r2SCAN with HSE06 band edges gives CoSi2 on Si(001), with segregated Ca (remark: this method failed its lab check) a Schottky barrier to the conduction band of 0.35 eV and a Schottky barrier to the valence band of 0.77 eV.